{"formula": "AlH(Me-amd) adsorbed on Al-terminated Ni2Al3(10-11)", "case": "Me-amd: N,N'-dimethylacetamidinate", "xc": "rev-vdW-DF2", "work-function difference between the surface with and without the adsorbate, one adsorbate per 1.21 nm² [eV]": -0.19, "largest harmonic frequency of the adsorbed species [cm⁻¹]": 3002}
{"formula": "TDMAT/Al(111) (clean surface)", "case": "adsorbed as the whole molecule, 0.91 per square nanometre", "xc": "r2SCAN+rVV10", "remark": "partly dissociated, with a bond stretched by over 18%", "adsorption-induced work function change [eV]": -1.36}